Calculated properties

We ran DFT-r2SCAN on Al-site Ni (NiAl) in monoclinic Al<sub>3</sub>YN<sub>4</sub> (Cm) (chemically ordered alloy, 2a site, 4 N neighbors, mean bond length 1.96 Å) and found that its local magnetic moment on the Ni atom in charge state -2, within its PAW sphere is 0.87 μB. When the Ni interstitial (Ni<sub>i</sub>) in wurtzite BeO (P6<sub>3</sub>mc) is calculated with DFT-r2SCAN (remark: a lower state may be missing), the local magnetic moment on the Ni atom in charge state +3, within its PAW sphere is 0.83 μB, the local magnetic moment on the Ni atom in charge state +2, within its PAW sphere is 1.55 μB, the local magnetic moment on the Ni atom in charge state +1, within its PAW sphere is 0.88 μB and the local magnetic moment on the Ni atom in charge state -1, within its PAW sphere is 0.05 μB.